First-principles data

Calculations on a Si DB backed by three O atoms near the Si(110)/SiO₂ interface (4.3 Å into the amorphous SiO2 from interface 2, total charge 0, reaction: Si-H + HCl → Si-Cl + H2) with RPBE (remark: one path at one site in one model; not checked against measurements) yield a reverse reaction barrier of 2.49 eV. With rev-vdW-DF2//r2SCAN+rVV10, we obtain for the etch step (*O)SiF2(CH3) + HF(g) + NH3(g) → *OH + NH3(g) + SiF3(CH3)(g) (HF breaking the last Si-O back bond, with NH3 as the proton's relay) on low-cristobalite SiO₂(101) carrying 4.9 single silanol (≡Si–OH) sites per nm² (computational cell spanning 1.63 nm² in the surface plane) (remark: r2SCAN+rVV10 missed its lab check on barriers; a barrierless path may exist; a higher saddle may lie on the way; the saddle covers only a later part of the step; the saddle covers only part of the step) a backward barrier from the surface-bound products of 0.13 eV. Calculations on the etch step (*N)2SiF2 + HF(g) + HF(g) → (*N)SiF3 + *NH + HF(g) (HF breaking the Si-N back bond, with a second HF as the proton's relay; once the site has reacted with 1 HF; the site also has a dative bond to *NH2) on F/NH-terminated β-Si₃N₄(0001) (6.0 F/nm², 6.0 NH/nm²) (computational cell spanning 1.50 nm² in the surface plane) with r2SCAN+rVV10 (remark: this method missed its lab check on barriers; a higher saddle may lie on the way; a lower path may exist; other bonds change too) yield a backward barrier from the surface-bound products of 2.32 eV.